| formula | symmetry | case | theory | result |
|---|---|---|---|---|
| monoclinic Ni<sub>2</sub>VPO<sub>7</sub> | #8 | - | DD-r2SCANH | calculated width of the largest electronic gap close to E<sub>F</sub> 3.824 eV; calculated energy separation between the highest filled and lowest empty states 3.824 eV; largest local spin magnetic moment μ<sub>spin</sub> 1.765 Bohr magnetons |
| cubic Sr<sub>3</sub>SbBr<sub>3</sub> | #221 | neutral V<sub>Sr</sub>, 28-atom cell | PBEsol | calculated width of the largest electronic gap close to E<sub>F</sub> 1.583 eV; calculated energy separation between the highest filled and lowest empty states 0.000 eV |
| Na2TiF6 | P-31m | neutral Ti-on-Na antisite, 27-atom cell | DD-PBE0 | calculated width of the largest electronic gap close to E<sub>F</sub> 4.434 eV; calculated energy separation between the highest filled and lowest empty states 1.753 eV; total spin magnetic moment of the cell 3 Bohr magnetons; largest local spin magnetic moment μ<sub>spin</sub> 0.686 Bohr magnetons |
| monoclinic KGaSe<sub>2</sub> | #15 | As<sub>Se</sub>, 1 in 16 | HSE06 | calculated width of the largest electronic gap close to E<sub>F</sub> 1.556 eV; calculated energy separation between the highest filled and lowest empty states 1.422 eV; total spin magnetic moment of the cell 1 Bohr magnetons; largest local spin magnetic moment μ<sub>spin</sub> 0.430 Bohr magnetons |